Calculated properties

According to DFT-r2SCAN, germanium-site indium in GeHfPd (P63mc, hexagonal) (1 out of 12) has an a of 4.280 Å, a unit-cell edge length c of 6.670 Å, a ⟨d⟩ from the doped site to its 10 NNs of 2.877 Å and an atomic volume change ΔΩ/Ω0 of 1.143 %.